When CuAl2 (θ phase) (211) twin boundary with Ti on Al sites (one impurity atom per 0.74 nm²) is calculated with RPBE (remark: not checked against measurements), the segregation energy from a substitutional site in bulk CuAl2 (negative if bound) (most stable site) is -0.54 eV.